First-principles data

The (100) facet of La₂GeS₅ (space group Pbam) (3.9 Å film) was studied in PBEsol, where its electron affinity equals 5.23 eV. The (110) facet of RbTlS (space group C2/m) (8.4 Å film) was studied in HSE06, where its electron affinity equals 2.01 eV. Within PBEsol, the (112̄0) facet of RbLi₂YCl₆ (space group R3̄) (6.5 Å film) is found to have an electron affinity of 2.43 eV. Within HSE06, the (101̄1) facet of BaZn₂Bi₂ (space group P3̄m1) (7.2 Å film) is found to have an electron affinity of 3.31 eV. Within BEEF-vdW, a neutral Pb antisite on the Cd site in a sheet of Pb₃CdSSe₃ (32-atom cell) (remark: doubtful) is found to have an electron affinity of 3.49 eV. The (001) facet of Ca₂RhF₈ (space group C2/m) (12.7 Å film) was studied in HSE06, where its electron affinity equals 5.91 eV. The (100) facet of CsNa₂TaS₄ (space group I4̄2m) (14.4 Å film) was studied in r2SCAN, where its electron affinity equals 3.48 eV. Within HSE06, the (010) surface of Ag2TlAsS4 (space group I222) (16.9 Å film) is found to have an electron affinity of 3.89 eV. Within LDA, the (100) facet of Ag₂CdSiS₄ (space group I4̄2m) (5.5 Å film) is found to have an electron affinity of 3.80 eV. Within optPBE-vdW, the (010) facet of HgZn₄S₃Te₂ (space group Cm) (8.1 Å film) is found to have an electron affinity of 4.09 eV. The (112̄0) facet of BaTiSe₃ (space group P3m1) (6.8 Å film) was studied in PBEsol, where its electron affinity equals 3.67 eV. Within HSE12, the (010) facet of SrBiO₂Br (space group P2₁/m) (8.5 Å film) is found to have an electron affinity of 1.96 eV. Within HSE12s, a (11-20) film of HgAsP (about 9 Å thick (on the ordered crystal's own axes), with N for the outermost P) is found to have an electron affinity of 4.42 eV. The (0001) surface of NpI3 (space group P63/m) (9.1 Å film) was studied in r2SCAN (remark: not the ground state), where its electron affinity equals 4.41 eV. Within mTASK, the (001) surface of Tl2TeCl2Br4 (space group C2/m) (12.1 Å film) is found to have an electron affinity of 3.30 eV. The (100) facet of Li₄CuNBr₂ (space group Immm) (7.3 Å film) was studied in PBEsol, where its electron affinity equals 3.06 eV.